Simulation summary

the type-I clathrate Ba<sub>4</sub>Au<sub>3</sub>Si<sub>20</sub>(110) surface was studied in r²SCAN, where its E<sub>surf</sub> equals 0.92 J/m^2.